Simulation summary

[PBEsol (partly with r2SCAN force constants) + T-matrix and Boltzmann transport] β-Ga2O3 in C2/m, Br on O's site, threefold (two octahedral Ga neighbors) O site, charge +1, no free-carrier scattering, 1e20 defects/cm³ (remark: the same calculation in r2SCAN missed its lab check on dopants that give free carriers): mode-averaged phonon scattering rate at 1.5 THz due solely to defect-induced mass disorder = 0.47 ns⁻¹, mode-averaged phonon scattering rate at 2 THz due solely to defect-induced mass disorder = 2.2 ns⁻¹, mode-averaged phonon scattering rate at 3 THz due solely to defect-induced mass disorder = 33 ns⁻¹, mode-averaged phonon scattering rate at 4 THz due solely to defect-induced mass disorder = 26 ns⁻¹, mode-averaged phonon scattering rate at 6 THz due solely to defect-induced mass disorder = 26 ns⁻¹